Simulation summary

crystal; space group; system; method; formation energy E_f of the most favorable swap defect between two different elements [eV]
Zr4Bi2O11; C2/c, #15; -; DFT (r2SCAN); 2.14
NaSmO2; I41/amd; -; DFT (r2SCAN); 1.54
Bi2Pm; Pnma, #62; -; DFT (r2SCAN); 1.66
wurtsalt ZnZrN2; P3m1; -; DFT (r2SCAN); 1.24
Ni6Fe5Ge; Immm, #71; -; DFT (r2SCAN); 0.05
MnNi5; C2/m; elements: metals; DFT (r2SCAN); 0.04
Cu3AsSe2S2; C2; -; DFT (r2SCAN); 1.13
Rh3Ni; I4/mmm, #139; elements: metals; DFT-PBEsol; -0.02